We ran r²SCAN+rVV10 on an orthorhombic perovskite SrRuO₃(010)/CsCl-type NdCd(100) junction and found that its work of separation is 5.66 J/m², its shortest distance across is 2.25 Å and its contact potential is 1.81 eV.

When a fcc Pd(110)/orthorhombic Sb₂S₃(100) junction is calculated with r²SCAN+rVV10, the shortest distance across is 2.27 Å and the interface dipole is 0.143 eV.

We ran r²SCAN+rVV10 with HSE06 band edges on a cubic LaN(100)/orthorhombic BaZnF₄(110) stack and found that its valence offset (film less substrate) is 4.40 eV and its conduction offset (film less substrate) is -2.12 eV.

When I4/mcm Mo5Si3(101) on Pna21 CdP2(010) is calculated with r²SCAN+rVV10 with HSE06 band edges (remark: this method failed a lab check: a barrier's change between two metals on one substrate), the electron barrier is 1.29 eV and the hole barrier is 0.823 eV.

When the 1T-TaS₂–single-layer WSe₂ interface is calculated with r²SCAN+rVV10 with HSE06 band edges (remark: this method failed a lab check: a barrier's change between two contacts, against spectra), the electron barrier is 1.52 eV and the hole barrier is 0.232 eV.

When a hexagonal Zr(101̄0)/hexagonal Ti₃Se₄(101̄0) junction is calculated with r²SCAN+rVV10, the work of separation is 2.34 J/m², the shortest distance across is 2.65 Å and the contact potential is -0.542 eV.

We ran r²SCAN+rVV10 with HSE06 band edges on Immm Na2PtO2(011) on Cmc21 Cs2Se3(110) and found that its valence offset (film less substrate) is 0.457 eV and its conduction offset (film less substrate) is 2.01 eV.

We ran r²SCAN+rVV10 with HSE06 band edges on cubic BaF₂(111) contacted by cubic TiN(100), fit 3 (remark: this method failed a lab check: a barrier's change between two metals on one substrate) and found that its electron barrier is 1.47 eV and its hole barrier is 7.37 eV.

When a cubic NaBr(100)/cubic AgBr(100) stack is calculated with r²SCAN+rVV10 with HSE06 band edges, the valence offset (film less substrate) is -1.35 eV and the conduction offset (film less substrate) is 2.05 eV.

We ran r²SCAN+rVV10 with HSE06 band edges on a cubic CaSe(100)/trigonal Ag₂BaS₂(101̄1) stack and found that its valence offset (film less substrate) is 0.139 eV and its conduction offset (film less substrate) is 0.999 eV.

When the NbS₂–single-layer WSe₂ interface is calculated with r²SCAN+rVV10 with HSE06 band edges (remark: this method failed a lab check: a barrier's change between two contacts, against spectra), the electron barrier is 1.91 eV and the hole barrier is -0.157 eV.

When cubic BaTe(100) contacted by trigonal Ti₃O(101̄0) is calculated with r²SCAN+rVV10 with HSE06 band edges (remark: this method failed a lab check: a barrier's change between two metals on one substrate), the electron barrier is 0.238 eV and the hole barrier is 1.81 eV.